Simulation summary

[PET-OMat-S (machine-learned potential)] SrIrCoO6 (space group P312): lowest optical phonon at the zone centre (negative if imaginary) = 112.9 cm⁻¹
[PET-OMAD-S (machine-learned potential)] LaPtAuGa2 (space group P4/nmm, no. 129): lowest optical phonon at the zone centre (negative if imaginary) = 41.06 cm⁻¹
[MACE-MPA-0 (machine-learned potential)] SrCa5O6 (space group C2/m): lowest optical phonon at the zone centre (negative if imaginary) = 144.7 cm⁻¹
[DFT (PBEsol)] Sc4PdAg3 (space group P4/mmm, no. 123): lowest optical phonon at the zone centre (negative if imaginary) = 60.52 cm⁻¹
[Stillinger-Weber (force field)] Cd4HgS4Te (space group Cm, no. 8): lowest optical phonon at the zone centre (negative if imaginary) = 57.17 cm⁻¹
[PET-OMat-S (machine-learned potential)] Ni2Zr3Ge4 (space group C2/m, no. 12): lowest optical phonon at the zone centre (negative if imaginary) = 90.82 cm⁻¹
[MACE-MPA-0 (machine-learned potential)] LiRuO3 (space group R3c, no. 161): lowest optical phonon at the zone centre (negative if imaginary) = 159.0 cm⁻¹
[r2SCAN meta-GGA] Ca2Pt2GaSn3 (space group Cm, no. 8): lowest optical phonon at the zone centre (negative if imaginary) = 56.60 cm⁻¹